At the DFT (r2SCAN) level, the C54 TiSi₂ (113) twin boundary with Mo substituting for Si (solute density 1.4 per nm², axis labels chosen so that a < b < c) shows a shortest Mo-Si distance of 2.62 Å, a shortest Mo-Ti distance of 2.65 Å, a Bader charge of the Mo solute of 0.09 e and an expansion normal to the boundary, relative to the clean one of 0.06 Å.